{"compound": "indium gallium oxide (amorphous, 1 In per 1 Ga)", "system": "O atom (bonded to 1 In and 2 Ga; 3.30 Å from the defect) at an O vacancy (charge +2; the missing O was bonded to 4 In; nearest metals In at 2.1 Å, In at 2.2 Å, In at 2.5 Å, In at 2.7 Å and Ga at 3.7 Å)", "method": "r2SCAN", "remark": "such values missed their lab check; a learned potential made the glass", "oxygen-17 quadrupolar coupling C_Q [MHz]": 6.33, "EFG asymmetry parameter η": 0.33}
{"compound": "bare Ru(0001)", "system": "reaction HfCp(NMe2)3 → Hf(C5H5)(NMe2)2* + NMe2* (HfCp(NMe2)3 = (cyclopentadienyl)tris(dimethylamido)hafnium) at a full inhibitor layer of HCOOH (bound by HCOOH → CHO2* + ½ H2; 7.6 per nm²), 1.57 nm² cell, gas at 10 Pa", "method": "transition-state theory on optB88-vdW//r2SCAN+rVV10", "remark": "not checked against measurements; a structure isn't fully relaxed; from a constrained structure, not a true saddle; its electronic state is in doubt; the final products' energy is unknown; the inhibitors move aside, over an unknown barrier; with estimated vibrations", "log10 of the net rate per site in s⁻¹ at 150 °C, ignoring competing reactions": -54.7, "log10 of the net rate per site in s⁻¹ at 250 °C, ignoring competing reactions": -45.6, "log10 of the net rate per site in s⁻¹ at 350 °C, ignoring competing reactions": -39.4}
{"compound": "acac-covered Mo(111)", "system": "1.55 nm² cell, acac: acetylacetonate", "method": "RPBE//rev-vdW-DF2", "remark": "not checked against measurements; a forced packing, past saturation", "mean formation energy per adsorbate at 4.5 per nm², referenced to CH4(g), H2O(g) and H2(g) [eV]": 6.61}
{"compound": "GaN", "space_group": "P6_3mc", "system": "wurtzite, equibiaxial tensile strain in the (10-10) plane, out-of-plane stress relaxed", "method": "PBEsol", "mean in-plane true stress σ∥ (biaxial ε = 12%) [GPa]": 30.1}
{"compound": "gas-phase dissociative ionization e⁻ + As(NMe2) → As + NMe2⁺ + 2 e⁻", "method": "ωB97M-V//ωB97X-D3(BJ)", "remark": "not checked against measurements; a ground state's spin is unsure; the ion is taken intact, though it has a lower isomer", "thermodynamic threshold energy at 0 K [eV]": 11.02}
{"compound": "gas-phase dissociation MeCH=NH → CH3CHN + H", "system": "parent molecule: ethanimine", "method": "PBE0-D3(BJ)//ωB97X-D3(BJ)", "remark": "not checked against measurements", "bond dissociation energy at 0 K [eV]": 3.67}
{"compound": "monoclinic HfO2", "system": "F_i defect, spin-polarized, total moment 1 μB at charge state 0 and 0 μB at charge state -1, not the lowest-energy structure but a metastable one at charge state -1", "method": "HISS", "remark": "this method missed its lab check", "(-/0) thermodynamic transition level above the valence band edge [eV]": 2.24, "(-/0) thermodynamic transition level below the conduction band edge [eV]": 4.34}
{"compound": "Cu (111), bare", "system": "reaction [C4H9S]* + Ru(dmbd)(CO)3 → [C4H9S]Ru(dmbd)(CO)2* + CO (Ru(dmbd)(CO)3 = tricarbonyl(2,3-dimethylbutadiene)ruthenium) at a full inhibitor layer of butanethiol (bound by BuSH → C4H9S* + ½ H2; 6.1 per nm²), 1.48 nm² supercell, gas pressure 10 Pa", "method": "transition-state theory on r2SCAN+rVV10", "remark": "not checked against measurements; from a constrained structure, not a true saddle; the final products' energy is unknown; with estimated vibrations", "log10 of the net rate per site in s⁻¹ at 150 °C, ignoring competing reactions": -89.8, "log10 of the net rate per site in s⁻¹ at 250 °C, ignoring competing reactions": -73.3, "log10 of the net rate per site in s⁻¹ at 350 °C, ignoring competing reactions": -62.1}